First-principles data

Within PBEsol on HSE06 geometries, Zr on Al's site in wurtzite AlN (P63mc) (charge -1, spin 1, about C3v symmetry, nucleus: Zr with 5 N at 2.14 to 2.66 Å, part of the defect and with the most spin) (remark: not checked against measurements) is found to have a ⁹¹Zr quadrupole coupling constant CQ of -17.5 MHz.

Within HSE, interstitial H in a stack of amorphous HfO2 and amorphous SiO2 between TiN(001) electrodes with 1.7 more O per nm² (4.0 Å from the electrode's outer plane at interface 1 (with the amorphous HfO2), in the amorphous HfO2, 8.6×10¹³ per cm²) (remark: one site in one model; includes a wider rearrangement of the stack; only one void was searched; not checked against measurements) is found to have a ΔEf at the gate-electrode Fermi level, H2 molecules as reference of 0.00 eV.